Simulation summary

The reaction BH3(g) → BH2* + H* (dissociative adsorption) at two neighbouring rebonded atoms at a step's foot (bare Si and bare Si) on adsorbate-free Si(001)-2×1 with SB steps in the rebonded configuration (4.73 nm² supercell) was studied in RPBE//r²SCAN+rVV10 (remark: not checked against measurements; other bonds change too; the steps were kept buckled, though a level form with spins is lower in some methods), where its adsorption energy before reaction (negative if bound) equals -1.23 eV.

Within r²SCAN+rVV10, the etch step (*O)SiF3 + FNO(g) → *ONO + SiF4(g) (FNO breaking the last Si-O back bond; once the site has reacted with 1 HF) on α-quartz SiO₂(0001) with a surface F density of 9.7 nm⁻² (cell area 1.44 nm²) (remark: not checked against measurements) is found to have an adsorption energy before reaction (negative if bound) of -0.27 eV, a reaction energy (from the separated reactants to the separated products) of -0.11 eV, a reaction energy (from the separated reactants to the adsorbed products, before desorption) of -0.47 eV and a desorption energy of the gaseous product of 0.36 eV.